First-principles data

LiTl11Pa4F32 (space group P1) by PBE0 -> calculated least direct gap 5.73 eV, density 6.74 g/cm³, energy above competing phases 4 meV/atom